DFT results

According to DFT-r2SCAN, L12 Pd$_{3}$Fe in Pm$\bar{3}$m, no. 221 has an atomic volume of 14.4 Å³ per atom.
At the HSE06@PBE level, AuLa$_{4}$LiO$_{8}$ in Cmmm, no. 65 shows a computed minimum direct energy gap of 3.435 eV.
At the DFT-r2SCAN level, SnPbY$_{2}$O$_{6}$ in R32, no. 155 shows a hole effective mass (harmonic mean over directions) of 2.799 m₀.
According to DFT-r2SCAN, a 2D sheet of CoBr$_{2}$ (on the lattice of CoCl2) has a total magnetic moment per atom of 1.00 μ_B/atom.
According to DFT-r2SCAN, TiO$_{2}$ in P3$_{2}$21, no. 154 (remark: doubtful: it includes the strain energy of another functional's geometry) has a ΔH$_{f}$ of -3.20 eV/atom. Experimentally, TiO2 (phase not stated) has a formation enthalpy of -944 kJ/mol, or -3.261 eV/atom (298 K).
At the rev-vdW-DF2 level, ordered Sn$_{0.5}$Ge$_{0.5}$S in Pmn2$_{1}$, no. 31 shows an atomic volume of 22.7 Å³ per atom.
According to DFT (LDA), HfZr3Se8 in P-43m has an atomic volume of 22.7 Å³ per atom.
At the DFT-PBE level, NbHf$_{3}$O$_{8}$ in I$\bar{4}$2m, no. 121 (-1% uniaxial strain along [001]) (remark: doubtful: the average over energy may be far from the value at the Fermi level itself, and can even change the other way) shows a mean density of states in a window of roughly ±0.4 eV centred on E$_{F}$ of 0.340 states/eV per atom.